First-principles data

According to r2SCAN+rVV10 with independent particles and HSE06's gap, at 589 nm, Be4SbI5 (Pmm2) has a birefringence at 589 nm (if below the direct band gap) of 0.031 and a n at 589 nm (for ħω < direct Eg) of 2.40. According to r2SCAN+rVV10 with independent particles and HSE06's gap, at 589 nm, ScGa2Cl4F (P4/mmm) has a birefringence at 589 nm (if below the direct band gap) of 0.036 and a n at 589 nm (for ħω < direct Eg) of 2.10. At the r2SCAN with independent particles and HSE06's gap, at 589 nm level, foordite (tin niobate) shows a birefringence at 589 nm (if below the direct band gap) of 0.330 and a n at 589 nm (for ħω < direct Eg) of 2.62. At the r2SCAN with independent particles and HSE06's gap, at 589 nm level, AgMgF5 (C2/c) shows a birefringence at 589 nm (if below the direct band gap) of 0.538 and a n at 589 nm (for ħω < direct Eg) of 2.04. According to r2SCAN+rVV10 with independent particles and HSE06's gap, at 589 nm, Rb2Hg3Sn2F12 (C2/m) has a birefringence at 589 nm (if below the direct band gap) of 0.647 and a n at 589 nm (for ħω < direct Eg) of 1.93. According to r2SCAN with independent particles and HSE06's gap, at 589 nm, LiCaAl3N4 (I4_1/a) has a birefringence at 589 nm (if below the direct band gap) of 0.054 and a n at 589 nm (for ħω < direct Eg) of 2.13. According to r2SCAN with independent particles and HSE06's gap, at 589 nm, Hg3TiTcO3F7 (Pc) has a birefringence at 589 nm (if below the direct band gap) of 1.412 and a n at 589 nm (for ħω < direct Eg) of 2.75. At the r2SCAN with independent particles and HSE06's gap, at 589 nm level, baddeleyite-type NbON (P21/c) shows a birefringence at 589 nm (if below the direct band gap) of 0.273 and a n at 589 nm (for ħω < direct Eg) of 3.11. According to r2SCAN with independent particles and HSE06's gap, at 589 nm, AcTeBr (P21/c) has a birefringence at 589 nm (if below the direct band gap) of 0.240 and a n at 589 nm (for ħω < direct Eg) of 2.42. At the r2SCAN with independent particles and HSE06's gap, at 589 nm level, tritin tetroxide (Sn3O4) (P2_1/c) shows a birefringence at 589 nm (if below the direct band gap) of 0.133 and a n at 589 nm (for ħω < direct Eg) of 2.42. At the r2SCAN with independent particles and HSE06's gap, at 589 nm level, RbP4N7 (Pnma) shows a birefringence at 589 nm (if below the direct band gap) of 0.040 and a n at 589 nm (for ħω < direct Eg) of 1.98. According to r2SCAN with independent particles and HSE06's gap, at 589 nm, CsCdScSe3 (Cmcm) has a birefringence at 589 nm (if below the direct band gap) of 0.273 and a n at 589 nm (for ħω < direct Eg) of 2.56.